Calculated properties

interstitial hydrogen near the interface between amorphous La2O3 and the underlying amorphous SiO2, 4.2 Å from interface 1 in a-SiO2, bonded to 1 O for q = +1 and to 1 Si for q = -1
functional: DFT (r2SCAN)
remark: one site in one model; a metastable level in HSE06; its depth differs with its charge; the same calculation in HSE06 missed its lab check
E(0/-1) − EV, with EV of amorphous La2O3: 1.23 eV

vacant O site near the boundary between non-crystalline La2O3 and non-crystalline HfO2, 4.9 Å deep in the a-La2O3 layer measured from interface 1, bonded to 4 La
functional: hybrid DFT (HSE06)
remark: one site in one model; the glass itself may hold the carrier; not converged with the cell's size; this method missed its lab check
E(+1/0) − EV, with EV of amorphous La2O3: 3.72 eV
energy from the +1/0 transition level up to the amorphous La2O3 CBM: 1.01 eV
E(+1/0) − EV, with EV of amorphous HfO2: 4.43 eV
energy from the +1/0 transition level up to the amorphous HfO2 CBM: 1.13 eV